According to MS2, Al₂Na₂Se₃S (No. 1) (remark: doubtful: it includes the strain energy of another functional's geometry) has an energy of mixing from NaAlSe2 and NaAlS2 in the C2/c structure of 3.750 meV/atom.